DFT results

1. Mo (110), bare, full inhibitor layer of 1-octanethiol (bound by OctSH → C8H17S* + ½ H2), 1.54 nm² slab cell, inhibitor loading 5.9 molecules/nm²: r2SCAN+rVV10 diameter of the largest hole left once the weakest-bound molecule is removed 0.4 Å, van der Waals footprint of the molecules as a fraction of the surface area 1, largest pinhole diameter 0.0 Å, mean height of the topmost atoms of the molecules above the surface 12.6 Å
2. m-HfO2, V_O–In_Hf pair, charge 0, spin 1/2, on the O site with 3 Hf at a mean 2.08 Å, about C1 symmetry, nucleus: O with 3 Hf at 2.14 to 2.21 Å and 1 In at 2.19 Å, 2.19 Å from the atom with the most spin: r2SCAN on HSE06 geometries (remark: this charge is never the stable one) ¹⁷O C_Q -1.41 MHz, atomic spin population (Voronoi partitioning) 0.040 electrons
3. decomposition of surface-bound RuH(PF3) to surface-bound RuH and PF3 on aluminum-terminated RuAl(100): rev-vdW-DF2 ruthenium-phosphorus distance in the activated complex (bond being broken) 3.64 Å, absolute value of the transition-state imaginary frequency, frozen slab 50 1/cm, total net Bader charge of the adsorbed species in the TS geometry -2.17 e, ΔZPE‡ (forward) -0.05 eV
4. bare amorphous Al2O3 substrate, reaction MoOCl4 → MoOCl3* + Cl*, 1.11 nm² surface unit cell: optB88-vdW//r2SCAN+rVV10 (remark: r2SCAN+rVV10 missed its lab check on barriers; one patch of a glass that a learned potential made) ΔE_TS (vs. separated reactants) -1.43 eV
5. ZnO (wurtzite), Mg content 41.7% of cation sites, zero stress, one Zn28Mg20O48 SQS supercell, coherent switching path through the planar layered-hexagonal structure: r2SCAN+rVV10 spontaneous polarization P_s (half the switched charge along c) 81.5 μC/cm², mean displacement of the anion sublattice relative to the cation sublattice 1.191 Å, average dynamical charge per anion along the switching path -2.00 e
6. gaseous SiH3(OH)⁺, doublet, cation of: silanol: ωB97X-D3(BJ) largest ∠H–Si–O 117 degrees
7. hydroxylated α-cristobalite SiO2(101) (single silanols, 4.9 OH/nm²), C atom (bonded to 3 H and C; one of 3 alike) of intact adsorbed Y(MeCp)3, coverage 0.61 × 10¹⁴ cm⁻²: r2SCAN ΔSCF on r2SCAN+rVV10 geometries (remark: not checked against measurements) core-level C 1s binding-energy shift (relative to C bonded to 3 H and C in gaseous Y(MeCp)3) -0.45 eV, initial-state part of the C 1s shift (relative to C bonded to 3 H and C in gaseous Y(MeCp)3) 0.06 eV, final-state (screening) part of the C 1s shift (relative to C bonded to 3 H and C in gaseous Y(MeCp)3) -0.51 eV
8. β-Ga2O3 (space group No. 12), Cr_Ga center, charge +2, spin 1/2, on the Ga site with 4 O at a mean 1.84 Å, about Cs symmetry, nucleus: O with 1 Cr at 1.69 Å and 1 Ga at 2.14 Å, 1.69 Å from the atom with the most spin: DFT-HSE06 (remark: the sign means little, as η is near 1) ¹⁷O C_Q 2.66 MHz, asymmetry parameter η 0.99
9. amorphous indium gallium zinc oxide with an atomic ratio of In:Ga:Zn = 3:1:2, Zn atom (bonded to 4 O; 2.28 Å from the defect) at an O vacancy (charge 0; the missing O was bonded to 2 In and 2 Zn; nearest metals Zn at 1.7 Å, In at 2.0 Å, Zn at 2.3 Å, In at 2.5 Å and In at 3.2 Å): DFT-r2SCAN (remark: such values missed their lab check; a learned potential made the glass; it may ionize in a larger cell) ⁶⁷Zn quadrupole coupling C_Q (eQV_zz/h) 27.1 MHz, electric field gradient asymmetry parameter 0.54
10. carbon at the (10-12)[1-210] symmetric tilt grain boundary in hcp ruthenium, 0.69 nm² per solute atom: DFT-r2SCAN (remark: not checked against measurements) interstitial-solute surface segregation energy, bulk Ru reference, as-cleaved solute position (negative for favorable segregation) -1.20 eV
11. otherwise clean Si0.5Ge0.5(001)-2×1, strained to the lattice of Si (−2.0%), reaction GeH2* → GeH* + H* (decomposition of an adsorbed fragment; the group's H moves to a surface Si atom that is two bonds from its site) bridging the two atoms of one dimer (Si and Si), 2.36 nm² cell: HSE06-D3(BJ)//r2SCAN+rVV10 (remark: not checked against measurements; one random arrangement of the alloy) reaction energy (negative = exothermic) -0.05 eV, reaction energy into the product at the optimal site identified -0.23 eV
12. freestanding Hf0.5Zr0.5O2 membrane with (101) faces and 5 cation layers, derived from the tetragonal P42/nmc polymorph, 1×2 periodicity, adsorbate-free, plane-by-plane Hf/Zr alternation, hkl relative to a 3.6 × 3.6 × 5.2 Å cell: r2SCAN+rVV10 (remark: not checked against measurements) mean cation–anion bond length in cation layer 1 (numbered from the higher-vacuum-level side) 2.135 Å, mean cation–anion bond length in cation layer 2 (numbered from the higher-vacuum-level side) 2.152 Å, mean cation–anion bond length in cation layer 3 (numbered from the higher-vacuum-level side) 2.150 Å, mean cation–anion bond length in cation layer 4 (numbered from the higher-vacuum-level side) 2.145 Å, mean cation–anion bond length in cation layer 5 (numbered from the higher-vacuum-level side) 2.129 Å
13. gas-phase reaction MoOF4 + cyclo[OSiH2OSiH2OSiH2] → MoO(OSiH2OSiH2OSiH2F)F3, second reactant: a molecular model of a siloxane ring of three Si; surface modeled: silica: ωB97M-V//ωB97X-D3(BJ) (ωB97X-V for some structures) Eckart tunnelling correction κ for the highest-energy TS at 100 °C 1, Eckart tunnelling correction κ for the highest-energy TS at 200 °C 1, Eckart tunnelling correction κ for the highest-energy TS at 300 °C 1, Eckart tunnelling correction κ for the highest-energy TS at 400 °C 1
14. MoI3 (space group No. 193): optB88-vdW//rev-vdW-DF2 (remark: not checked against measurements; has imaginary modes; open d shells are described poorly without a U) Δ_fH at T = 298 K, harmonic, referenced to Mo(s) + I2(g) at p(I2) = 1 bar -0.549 eV atom⁻¹
15. missing O atom near the interface of amorphous SiO2 with amorphous InGaZnO4, atomistic model 2, 0.4 Å deep in a-SiO2, measured from interface 1: DFT-HSE06 (remark: one site in one model; a metastable level; includes a wider rearrangement of the stack; this method missed its lab check) trap energy E_T − E_V for the +2/+1 transition, with respect to the a-InGaZnO4 valence band 1.72 eV, trap energy E_T − E_V for the +1/0 transition, with respect to the a-InGaZnO4 valence band 1.39 eV
16. a-MoO3 with 4.1 OH/nm² (Mo native oxide model), reaction MoCl5 → MoCl4* + Cl* at a full inhibitor layer of 3-hexyne (bound by hexyne + H* → C6H11*; 2.7 per nm²), lateral cell area 1.46 nm², under 10 Pa of gas: transition-state theory on rev-vdW-DF2//r2SCAN+rVV10 (remark: not checked against measurements; an unconfirmed saddle; may be too low, as electrons probably enter the slab's coarsely sampled conduction band; one patch of a glass that a learned potential made; with estimated vibrations) log₁₀ of the forward reaction rate per surface site (s⁻¹) at 400 °C, back reaction ignored 3.5
17. reaction Pt(acac)* → Pt(CH3C(O)CHC(CH2)O)* + H* on Si-terminated PtSi(011) (axes b < a < c), acac: acetylacetonate: harmonic transition-state theory on RPBE//rev-vdW-DF2 (remark: the barrier may be too low, as DFT didn't follow the whole path) lg(k_fwd/s⁻¹) at 200 °C 2.1, lg(k_fwd/s⁻¹) at 300 °C 3.9, lg(k_fwd/s⁻¹) at 400 °C 5.2, log10(k_rev/s⁻¹) at 300 °C, per site at unit coverages 2.3
18. an isolated pair of neutral H and O atoms, lowest electronic state found, positive if the O end is positive: scalar-relativistic r2SCAN dipole moment at a separation of 0.6 Å -1.42 D, dipole moment at a separation of 0.7 Å -1.48 D, dipole moment at a separation of 0.8 Å -1.54 D
19. ZnInGaO4 (space group No. 160), B_In center: DFT-HSE06 (remark: the carriers may be the host's own; a charge may not be stable; a further charge may be stable) most positive stable charge state 2 e
20. an isolated pair of neutral B and La atoms, lowest electronic state found, relative to the separate atoms: scalar-relativistic MP2 (remark: not checked against measurements) pair interaction energy at an interatomic distance of 1.1 Å 34.85 eV, pair interaction energy at an interatomic distance of 1.2 Å 21.26 eV, pair interaction energy at an interatomic distance of 1.3 Å 12.64 eV, pair interaction energy at an interatomic distance of 1.4 Å 7.190 eV, pair interaction energy at an interatomic distance of 1.5 Å 3.618 eV, pair interaction energy at an interatomic distance of 1.6 Å 1.177 eV
21. Ta3N5 in the amorphous state, reaction Ta-N + H2O → Ta-OH + H-N of one molecule with one Ta-N bond, at one representative 2.09 Å Ta–N bond, attacked Ta coordinated by 5 N, leaving N by 4 Ta at 97°, 99° and 148° to that bond: r2SCAN+rVV10 (remark: this method missed its lab check on reaction energies; a learned potential made the glass; other bonds change too; the search is unsure in glasses with a metal; the attacked bond doesn't fully break) reaction free energy ΔG (T = 25 °C, p = 1 bar for each gas) 0.57 eV, reaction free energy ΔG (T = 400 °C, p = 1 bar for each gas) 1.21 eV, reaction free energy ΔG (T = 900 °C, p = 1 bar for each gas) 2.02 eV
22. gas-phase reaction Ru(EtCp)2 + HF → Ru(EtCp)F + EtCpH: ωB97M-V//PBE0-D3(BJ) (remark: not checked against measurements) molar enthalpy of reaction, Δ_rH_m, at 298 K 248.4 kJ mol⁻¹, G(products) − G(reactants) at 298 K and 1 bar 225 kJ mol⁻¹, G(products) − G(reactants) at 500 K and 1 bar 209 kJ mol⁻¹, G(products) − G(reactants) at 700 K and 1 bar 195 kJ mol⁻¹
23. gaseous MoCp2Br2, name: dibromobis(cyclopentadienyl)molybdenum: B2GP-PLYP-D3(BJ)//ωB97X-D3(BJ) (remark: not checked against measurements; an electronic state is unsure) EA_v 0.11 eV
24. uncovered TiN(100) compared with amorphous SiO2 having an OH density of 4.1 nm⁻², initial uptake of (benzene)(1,3-cyclohexadiene)ruthenium after the inhibitor acetylacetone (enol) (100 Pa; a full layer wherever it stays), p_precursor = 10 Pa: transition-state theory on optB88-vdW//r2SCAN+rVV10 (no better than guessing on published processes) (remark: r2SCAN+rVV10 missed its lab check on sticking probabilities; first steps on ideal surfaces, not a film's selectivity; one patch of a glass that a learned potential made; the limits are for a further step that takes 1 s or no time; the slab has a lower form; this approach missed its lab check on selectivity; uptake on SiO2 may be too low; uptake on TiN(100) may be too low) lower limit of log10 of the uptake rate on TiN(100) over that on SiO2 at 150 °C -61.0, lower limit of log10 of the uptake rate on TiN(100) over that on SiO2 at 250 °C -49.7, lower limit of log10 of the uptake rate on TiN(100) over that on SiO2 at 350 °C -41.7, log10(r_TiN(100)/r_SiO2) upper bound (150 °C) -59.9, log10(r_TiN(100)/r_SiO2) upper bound (250 °C) -45.8, log10(r_TiN(100)/r_SiO2) upper bound (350 °C) -36.1